First-principles data

crystal	symmetry	method	result	experiment
PbSn	Pm-3m	LDA	volume 28 Å³ per atom	-
TiS3	P21/m	PBE+D3(BJ)	calculated smallest direct gap 0.300 eV	band gap = 1.3 eV